{"compound": "orthorhombic BeSi₂O₅", "space_group": "Ccc2, orthorhombic", "method": "r2SCAN+rVV10", "density [g/cm³]": 2.65, "energy above competing phases [meV/atom]": 35, "cohesive energy [eV/atom]": 6.49}
{"compound": "GaRuO4", "space_group": "I41md", "method": "HSE", "energy of formation [eV/atom]": -1.30}
{"compound": "tetragonal Fe₃CoB₃", "space_group": "I4₁/amd, tetragonal", "method": "r²SCAN", "density [g/cm³]": 7.13, "energy above competing phases [meV/atom]": 30, "cohesive energy [eV/atom]": 5.56, "states at Fermi level [per eV per atom]": 0.36}
{"compound": "orthorhombic CdFeInO₄", "space_group": "Imma, orthorhombic", "method": "r2SCAN+U", "largest atomic moment [μB]": 4.03, "magnetisation [T]": 0.00, "lead of parallel spins over the best other order [meV per magnetic atom]": -11}
{"compound": "orthorhombic Ca₄TiO₅", "space_group": "Cmcm, orthorhombic", "method": "r2SCAN+U", "volume [Å³/atom]": 13.1}
{"compound": "hexagonal TiTa₂Co₉", "space_group": "P6₃/mmc, hexagonal", "system": "spin polarisation off", "method": "r²SCAN", "energy of formation [eV/atom]": -0.04}
{"compound": "orthorhombic CuCr₃S₅", "space_group": "Pna2₁, orthorhombic", "method": "HSE", "calculated band gap [eV]": 1.12}
{"compound": "orthorhombic Ca₂Mn₂P₃H", "space_group": "Cmcm, orthorhombic", "method": "r²SCAN", "largest atomic moment [μB]": 3.85, "magnetisation [T]": 0.00, "lead of parallel spins over the best other order [meV per magnetic atom]": -386}
{"compound": "monoclinic LaNiB", "space_group": "P2₁/c, monoclinic", "method": "r²SCAN", "volume [Å³/atom]": 16.6}
{"compound": "rhombohedral ordered In₀.₂₅Ga₀.₇₅Te₂Cl₃", "space_group": "R32, rhombohedral", "method": "r2SCAN+rVV10", "volume [Å³/atom]": 32.1}
{"compound": "LiAlH4", "space_group": "Pbcn", "method": "HSE", "calculated least direct gap [eV]": 5.38}
{"compound": "Sr2InAlO5", "space_group": "P21/m", "method": "r²SCAN", "calculated band gap [eV]": 3.10}
{"compound": "monoclinic bismuth diselenide (BiSe₂)", "space_group": "C2/m, monoclinic", "method": "r2SCAN+rVV10", "net moment [μB/atom]": 0.00}
{"compound": "Ca11La3Sm2O14", "space_group": "P4mm", "method": "r2SCAN0", "remark": "4f moments left out", "magnetisation [T]": 0.01}
{"compound": "CuMgO2", "space_group": "I41/amd", "method": "r2SCAN+U", "net moment [μB/atom]": 0.00}
{"compound": "triclinic Bi₂CuInO₆", "space_group": "P1̄, triclinic", "method": "r2SCAN+rVV10", "volume [Å³/atom]": 13.1}